Calculations on SnGeSi2O8 in Pm (1 + 1 superlattice) with GGA-PBE yield a m_h* (harmonic average over directions) of 1.419 m₀.
Calculations on Ga2AlInO6 in Cm, No. 8 (superlattice with 1/1 periodicity) with GGA-PBEsol yield a volume of 11.2 Å³ per atom.
Calculations on Cd2Zn2S3Te in Pmm2, No. 25 with HSE06@PBE yield a calculated bandgap energy of 1.13 eV.
With GGA-PBE, we obtain for cubic BaPbO3 in Pm-3m a formation energy per atom of -1.66 eV/atom.
With GGA-PBEsol, we obtain for GaAlBiSb in P3m1, No. 156 (superlattice with 2/2 periodicity) a DOS near E_F (about ±0.4 eV) of 0.063 states/eV per atom.
Calculations on Cd3HgSe2Te2 in P3m1, No. 156 with DFT-LDA (remark: doubtful) yield an elastic modulus C44 of 12.19 GPa, a Voigt-Reuss-Hill Poisson ratio ν_VRH of 0.380, a longitudinal wave velocity of the polycrystalline aggregate of 3.219 km/s, a transverse sound velocity v_t of the polycrystalline aggregate of 1.417 km/s and a θ_D from elastic constants of 152.2 K.
With HSE06 hybrid DFT, we obtain for a two-dimensional (2D) nanosheet of CdI2 a calculated bandgap energy of 3.43 eV.
Calculations on a two-dimensional (2D) nanosheet of SnZnSe2 (parallel-stacked bilayer, Se on top of Zn) with PBE+D3 (remark: doubtful) yield an E_vac − E_CBM of 5.56 eV.
With GGA-PBEsol, we obtain for Mn2Fe2Pt2CoNi in Pm, No. 6 (superlattice with 1/1 periodicity) a volume of 12.6 Å³ per atom.
With r²SCAN+D3(BJ), we obtain for CsAuO in Cmcm, No. 63 a formation energy per atom of -0.91 eV/atom.
Calculations on AgAlTe2 in I-42d with MACE-MPA-0 (machine-learned potential) yield a formation energy per atom of -0.39 eV/atom.
Calculations on Hg2SSe in P3m1, No. 156 with r2SCAN meta-GGA (remark: doubtful: it includes the strain energy of another functional's geometry) yield a formation energy per atom of -0.26 eV/atom.
Calculations on WSiC2 in P63mc, No. 186 with LAK yield a calculated bandgap energy of 0.00 eV.
With PBE+D3(BJ), we obtain for a two-dimensional (2D) nanosheet of Bi2Te3 an E_vac − E_CBM of 4.29 eV.
Calculations on SrCaFe2O4 in P4/mmm, No. 123 (superlattice with 2/2 periodicity) with r2SCAN meta-GGA yield a DOS near E_F (about ±0.4 eV) of 0.332 states/eV per atom, a spin polarisation in the vicinity of the Fermi level of -65.70 % and a largest atomic spin magnetic moment of 3.268 μ_B.
Calculations on a two-dimensional (2D) nanosheet of Cd2AsI (bilayer, parallel stacking, I above a hollow site) with revPBE+D3(BJ)+SOC (remark: doubtful: the gap is so narrow that the bands may be crossed or inverted) yield a calculated bandgap energy of 0.04 eV.